Computed values

DFT-r2SCAN run on Nb (space group #229), sheared along [-1-11] on (112), cell otherwise free to relax (remark: the structure may change to another form before the highest stress) finished: length of the most stretched Nb–Nb bond at 2.4% shear strain = 3.310 Å, length of the most stretched Nb–Nb bond at 3% shear strain = 3.311 Å, length of the most stretched Nb–Nb bond at 3.5% shear strain = 3.315 Å, length of the most stretched Nb–Nb bond at 5.2% shear strain = 3.337 Å, length of the most stretched Nb–Nb bond at 7% shear strain = 3.361 Å, length of the most stretched Nb–Nb bond at 10.5% shear strain = 3.419 Å